Computed values

| formula | space group | case | functional | calculated band-gap energy [eV] |
|---|---|---|---|---|
| MgHgSe2 | No. 160 | on the lattice of MgHgS2 | PBE0@PBE | 2.1 |